First-principles data

When the gas-phase dissociative electron attachment e⁻ + SiMe2F(NHSiMe3) → SiMe2(NHSiMe3) + F⁻ is calculated with B2GP-PLYP-D3(BJ)//ωB97X-D3(BJ) (remark: not checked against measurements), the thermochemical threshold energy at 0 K is 3.53 eV. When the gas-phase dissociative electron attachment e⁻ + CoHCl → CoCl + H⁻ is calculated with CCSD(T)//ωB97X-D3(BJ) (remark: not checked against measurements; spin-contaminated), the thermochemical threshold energy at 0 K is 2.14 eV. We ran PBE0-D3(BJ) on the gas-phase reaction GaMe2(GeH3) → GaMe2 + GeH3 (remark: not checked against measurements) and found that its bond dissociation enthalpy at 298 K is 275.2 kJ/mol and its reaction entropy at 298 K and 1 bar is 132 J/(mol K). When the reaction GaCl3(g) → GaCl2* + Cl* (dissociative adsorption; GaCl2 goes to the N atom and Cl to the Al atom) at two bonded surface atoms (bare Al and bare N) on clean (10-10)-oriented AlN surface (1.23 nm² slab cell) is calculated with RPBE//r2SCAN+rVV10 (remark: r2SCAN+rVV10 missed its lab check on barriers; a higher saddle may lie on the way; the saddle covers only a later part of the step; the saddle may be that of another motion), the activation barrier (from the adsorbed state) is -0.02 eV, the transition-state energy (relative to the separated reactants) is -2.47 eV and the reverse barrier is 0.17 eV. We ran PBE0-D3(BJ)/SMD//B3LYP-D4 with no outer waters and a literature proton hydration energy on the ionization of [WO(O2)2(H2O)2] in water to its conjugate base [WO(O2)2(OH)(H2O)]⁻ and H⁺ (ligand, in any protonation state: peroxide) (remark: the same calculation in ωB97M-V/SMD missed its lab check; the method's mean absolute error on like measurements is 4.1 log units) and found that its pKa at 25 °C is -2.7. We ran LDA on r2SCAN+rVV10 geometries on a (001)-oriented ferroelectric PbTiO3 film (P4mm) sandwiched between short-circuited TiN(001) electrodes (17 cation planes thick, ending in PbO, rock-salt TiN strained to fit the film, abrupt single-domain model) (remark: the same calculation in r2SCAN+rVV10 missed its lab check; the electrode is strained by up to 8.1%; carriers spilled into the film in r2SCAN+rVV10, so barriers and fields reflect a pinned band edge, not the interface; includes any change in the interface's bonding) and found that its change in the electron barrier on polarization switching (pointing away from the electrode minus toward it) is -0.05 eV. We ran transition-state theory on rev-vdW-DF2//r2SCAN+rVV10 on the reaction O-H* + RuCp2 → O-Ru(C5H5)* + CpH (RuCp2 = bis(cyclopentadienyl)ruthenium) on hydroxylated monoclinic ZrO2(-111), with 4.5 bridging OH per nm² (1.33 nm² cell, gas at 10 Pa) (remark: this method missed its lab check on sticking probabilities; an upper limit) and found that its log10 of the net rate per site in s⁻¹, ignoring competing reactions (150 °C) is -14.7, its log10 of the net rate per site in s⁻¹, ignoring competing reactions (250 °C) is -12.0, its log10 of the net rate per site in s⁻¹, ignoring competing reactions (350 °C) is -10.1 and its log10 of the net rate per site in s⁻¹, ignoring competing reactions (450 °C) is -8.8. We ran PBEsol on the point defect Rh_W in tungsten (Im-3m, #229) (remark: a doubtful electronic state; this method missed its lab check) and found that its relaxation volume is -1.6 Å³, its slope of the formation energy with tensile biaxial strain in the (110) plane is 38 meV/% and its slope of the formation energy with tensile strain under uniaxial stress along [100] is 14 meV/%. We ran transition-state theory on r2SCAN+rVV10 on H2O adsorbed on a full inhibitor layer of pyrrole (bound by pyrrole → C4H4N* + ½ H2; 4.0 per nm²) on clean Cu(111) (supercell area 1.48 nm², p_gas = 10 Pa) (remark: this method missed its lab check on layers' densities and losses; includes a rearrangement of the surface) and found that its log10 of the equilibrium fractional coverage by the intact molecule, ignoring reactions (250 °C) is -7.8. When the gas-phase reaction BiH2(NEtMe) → BiH + HNEtMe is calculated with ωB97M-V//PBE0-D3(BJ) (remark: not checked against measurements; the products need a change of spin), the activation enthalpy at 298 K (one step) is 138.0 kJ/mol, the Gibbs energy of activation at 298 K and 1 bar (one step) is 139 kJ/mol, the Gibbs energy of activation at 500 K and 1 bar (one step) is 140 kJ/mol and the Gibbs energy of activation at 700 K and 1 bar (one step) is 141 kJ/mol. When gaseous SiMe2(NH2)2 is calculated with PBE0-D3(BJ), the dipole moment is 0.11 D, the HOMO energy is -6.94 eV, the theoretical HOMO-LUMO gap is 6.63 eV, the zero-point energy is 331.4 kJ/mol, the standard entropy at 298 K is 369 J/(mol K) and the harmonic wavenumber of the strongest infrared band is 932 cm-1. We ran harmonic transition-state theory on r2SCAN+rVV10//rev-vdW-DF2 on the bond-breaking step that turns adsorbed CHOH into adsorbed COH plus hydrogen adatom on Al/Co-terminated CoAl(110) (remark: the same calculation in rev-vdW-DF2 missed its lab check on barriers; no saddle, as the path falls straight to the products; the slab's lower magnetic state isn't used) and found that its log10 of the forward rate constant in s⁻¹ (200 °C) is 13.0, its log10 of the forward rate constant in s⁻¹ (300 °C) is 13.1, its log10 of the forward rate constant in s⁻¹ (400 °C) is 13.1 and its log10 of the backward rate constant in s⁻¹ (300 °C, per site at unit coverages) is 1.6. When the reaction Mg* + CH3COOH(g) → Mg(CH3COO)* + H* (on O) at a top Mg atom (originally bonded to 5 O) on bare MgO(100) (1.41 nm² cell) is calculated with ωB97M-V//r2SCAN+rVV10 (remark: not checked against measurements), the reaction energy of the ligand's uptake is -1.57 eV. We ran r2SCAN on the H_i–V_O pair in ferroelectric orthorhombic hafnium oxide (most favourable atomic arrangement for each defect charge) (remark: not checked against measurements) and found that its lowest principal value of the elastic dipole (positive if it expands the crystal) (charge -3, Fermi level at the valence band top) is -0.6 eV, its middle principal value of the elastic dipole (positive if it expands the crystal) (charge -3, Fermi level at the valence band top) is 11.9 eV and its highest principal value of the elastic dipole (positive if it expands the crystal) (charge -3, Fermi level at the valence band top) is 20.7 eV. When TS3 (Zr(OH)3-OZr(OH)3 + H2SO4, Zr–O cleavage path, ZrO2 cluster model, aq.) (3 further explicit waters, etchant at 1 mol/L, its parts already together, a path on which the metal first binds the new group; at this point: Zr-O breaks) is calculated with B3LYP-D4/C-PCM, the Zr-O distance (bond to the leaving group) is 3.048 Å and the magnitude of the imaginary frequency is 73 cm-1. When the reaction CoCp(CO)2 → Co(CO)2* + C5H5* (CoCp(CO)2 = dicarbonyl(cyclopentadienyl)cobalt) on amorphous Al2O3 with 7.2 OH per nm² (1.11 nm² cell, gas at 10 Pa) is calculated with transition-state theory on r2SCAN+rVV10 (remark: this method missed its lab check on sticking probabilities; a higher saddle may lie on the way; includes a surface proton's move; one patch of a glass that a learned potential made; other bonds change too; the product can fall back, so it assumes a further step that takes 1 s; the product is barely a minimum; the saddle covers only part of the step; the slab has a lower form; with estimated vibrations), the log10 of the net rate per site in s⁻¹, ignoring competing reactions (150 °C) is -29.0, the log10 of the net rate per site in s⁻¹, ignoring competing reactions (250 °C) is -26.2, the log10 of the net rate per site in s⁻¹, ignoring competing reactions (350 °C) is -24.2 and the log10 of the net rate per site in s⁻¹, ignoring competing reactions (450 °C) is -22.8. When hydrogen interstitial (H_i) in a-InGaZnO4 quenched at a rate of 3 K/ps (q = -1, H–In = 1.78 Å, nearest O at 2.49 Å from H) is calculated with r2SCAN (remark: a learned potential made the glass; this method's wavenumbers just missed their lab check), the highest harmonic wavenumber of H is 1490 cm-1 and the Bader charge of H is -0.39 e. We ran ωB97M-V//ωB97X-D3(BJ) on the gas-phase dissociative ionization e⁻ + GeMeCl → GeMe + Cl⁺ + 2 e⁻ (remark: not checked against measurements) and found that its thermochemical threshold energy at 0 K is 17.16 eV. We ran transition-state theory on optB88-vdW//r2SCAN+rVV10 on H2 adsorbed on a full inhibitor layer of acetic acid (bound by AcOH + OH* → C2H3O2* + H2O; 4.1 per nm²) on amorphous TiO2 surface with an OH density of 4.1 nm⁻² (lateral cell area: 1.46 nm²) (remark: r2SCAN+rVV10 missed its lab check on layers' densities and losses; one patch of a glass that a learned potential made) and found that its log10 of the rate constant of molecular desorption in s⁻¹ (150 °C) is 12.7, its log10 of the rate constant of molecular desorption in s⁻¹ (250 °C) is 12.8, its log10 of the rate constant of molecular desorption in s⁻¹ (350 °C) is 12.8 and its log10 of the rate constant of molecular desorption in s⁻¹ (450 °C) is 12.8. We ran HSE06 on r2SCAN geometries on an O atom (bonded to 3 Ga at 1.83 to 1.92 Å) in amorphous ternary oxide containing gallium and zinc in a mole ratio of 5 to 1 (quenched structure 1, no defects) (remark: such values missed their lab check; a learned potential made the glass) and found that its quadrupole coupling C_Q of ¹⁷O is 6.09 MHz. When monoclinic (P21/c) ZrO2 with Y on 12.5% of the cation sites and compensating vacancies on 3.12% of the O sites, with the dopants filling adjacent cation planes in turn, normal to the polar phase's c axis (stress-free, Zr28Y4O62 cell) is calculated with LDA (remark: not checked against measurements), the theoretical band gap (counting any defect levels) is 3.51 eV. When gaseous NiCp(allyl)⁺ (doublet, rearranged, cation of: (allyl)(cyclopentadienyl)nickel) is calculated with ωB97X-D3(BJ), the zero-point energy is 4.315 eV. When 3C-SiC (F-43m) containing 3.0×10²¹ cm⁻³ of substitutional B_C (6.25% of the C sublattice) (regularly spaced neutral dopants, constrained to the pristine r2SCAN cell, no SO coupling) is calculated with r2SCAN (remark: not checked against measurements), the number of free holes per dopant is 1. We ran DD-PBE0 on HSE06 geometries on the point defect V_Si in β-silicon nitride (charge -1, spin 1/2, about C1 symmetry, nucleus: Si with 4 N at 1.73 to 1.74 Å, 3.92 Å from the atom with the most spin) (remark: the isotropic part lacks core polarization) and found that its isotropic ²⁹Si hyperfine coupling a is 2.60 MHz and its axial ²⁹Si hyperfine coupling b (A∥ = a + 2b) is -0.51 MHz. We ran r2SCAN-D4//PBE0-D3(BJ) on the gas-phase reaction Zr(vinyl)(NMe2)3 → ZrH(NMe2)3 + C2H2 (remark: not checked against measurements) and found that its reaction enthalpy at 298 K is 190.8 kJ/mol. When the gas-phase reaction Te(OMe)2 → TeH(OMe) + HCHO is calculated with ωB97M-V//PBE0-D3(BJ) (remark: not checked against measurements), the activation enthalpy at 298 K (one step) is 194.2 kJ/mol, the Gibbs energy of activation at 298 K and 1 bar (one step) is 197 kJ/mol, the Gibbs energy of activation at 500 K and 1 bar (one step) is 198 kJ/mol and the Gibbs energy of activation at 700 K and 1 bar (one step) is 198 kJ/mol. We ran r2SCAN with spin–orbit coupling on orthorhombic platinum silicide (Pnma, #62) (relaxed using the r2SCAN functional, b the shortest axis and c the longest) (remark: the lattice has imaginary phonons at 295 K in one or more functionals) and found that its ballistic conductance per area (across the (111) plane) is 0.439 ×10¹⁵ S/m². When the gas-phase reaction Al(GeH3)Cl2 → AlCl2 + GeH3 is calculated with ωB97M-V//PBE0-D3(BJ) (remark: not checked against measurements), the bond dissociation enthalpy at 298 K is 287.8 kJ/mol, the Gibbs energy of reaction at 298 K and 1 bar is 247 kJ/mol, the Gibbs energy of reaction at 500 K and 1 bar is 218 kJ/mol and the Gibbs energy of reaction at 700 K and 1 bar is 189 kJ/mol. We ran r2SCAN+rVV10//rev-vdW-DF2 on the reaction 2 Co(EtCp)2(g) + 9/2 [Al(N(CH3)2)3]2(g) + 49/2 H2(g) → Co2Al9(s) + 27 CH3NCH2(g) + 28 CH4(g) (remark: this method missed its lab check, putting depositions too far uphill) and found that its electronic reaction energy is 16.52 eV, its reaction free energy with each gas at 1 bar (200 °C) is -4.54 eV, its reaction free energy with each gas at 1 bar (300 °C) is -9.02 eV and its reaction free energy with each gas at 1 bar (400 °C) is -13.39 eV. When Mo(NH2)Br2* on the Mo/N-terminated β-Mo2N(001) surface is calculated with rev-vdW-DF2 (remark: some starts fell apart, so it may be short-lived), the shortest bond from adsorbate Mo to surface N is 2.10 Å, the shortest bond from adsorbate Mo to surface Mo is 2.21 Å, the shortest bond from adsorbate Br to surface Mo is 2.72 Å, the shortest bond from adsorbate N to surface Mo is 2.15 Å, the longest Mo-Br bond length within the adsorbate is 2.93 Å and the Mo-N bond length within the adsorbate is 2.15 Å. When an O atom (bonded to 1 In, 1 Ga and 1 Zn at 1.86 to 2.11 Å) in amorphous multicomponent oxide with In, Ga and Zn cations in a mole ratio of 2:2:1 (quenched structure 2, no defects) is calculated with LAK on r2SCAN geometries (remark: such values missed their lab check; a learned potential made the glass), the quadrupole coupling C_Q of ¹⁷O is 4.56 MHz. When the reaction TaNF* → TaN* + F* on N-terminated ε-TaN(10-11) is calculated with rev-vdW-DF2 (remark: this method missed its lab check), the activation barrier from the adsorbed reactant is 0.97 eV.